amorphous InGaZnO4, Ga atom (bonded to 4 O; 3.94 Å from the defect) at interstitial H (charge +1; as a hydroxyl; nearest metals Zn at 2.4 Å, In at 2.7 Å, In at 2.9 Å, Zn at 2.9 Å and In at 2.9 Å) by LAK on r2SCAN geometries (remark: such values missed their lab check; a learned potential made the glass; includes a lasting rearrangement of the glass) → ⁷¹Ga quadrupolar coupling constant C_Q 11.7 MHz